First-principles data

cubic CaAg3Rh4O12 (Im-3, #204); DFT-r2SCAN; magnetisation 0.050 T; spin polarisation at Fermi level -73 %
triclinic V5W(PO4)6 (P1, #1); r2SCAN+U; magnetisation 0.026 T
CoNi (Pmma); DFT-r2SCAN; magnetisation 1.45 T; spin polarisation at Fermi level -52 % [lab value: Co0.5Ni0.5 (alloy, Fm-3m): saturation moment per atom = 1.14 μB]
trigonal KNaTaCl6 (P-31c, #163); r2SCAN+rVV10; magnetisation 0.046 T
tetragonal Y2Ni3AuGa4 (P-4m2, #115); DFT-r2SCAN; magnetisation 0.036 T; spin polarisation at Fermi level -2 %
monoclinic K2TlGdI6 (C2, #5); r2SCAN+rVV10; magnetisation 0.18 T
PbPaF6 (Fm-3m); DFT-r2SCAN; magnetisation 0.058 T
Ti2NbMn2 (Cmcm); DFT-r2SCAN; magnetisation 0.044 T; spin polarisation at Fermi level -18 %
orthorhombic Ba4SbS2 (Cmcm, #63); r2SCAN+rVV10; magnetisation 0.043 T; spin polarisation at Fermi level 57 %
cubic Sc12Fe6In (Im-3, #204); DFT-r2SCAN; magnetisation 0.25 T; spin polarisation at Fermi level -21 %
hexagonal Zr6MnSe2 (P-62m, #189); DFT-r2SCAN; magnetisation 0.13 T; spin polarisation at Fermi level -12 %
monoclinic CsCuIrBr6 (C2, #5); r2SCAN+rVV10; magnetisation 0.039 T
tetragonal Zr2AuGa (P4/mmm, #123); DFT-r2SCAN; magnetisation 0.069 T; spin polarisation at Fermi level -6 %
cubic U3Ni3Sb4 (I-43d, #220); DFT-r2SCAN; magnetisation 0.33 T
monoclinic Na3Ce2CrS6 (C2/m, #12); DFT-r2SCAN; magnetisation 0.21 T; spin polarisation at Fermi level 100 %
rhombohedral RhPd2Ag (R-3m, #166); DFT-r2SCAN; magnetisation 0.34 T; spin polarisation at Fermi level -43 %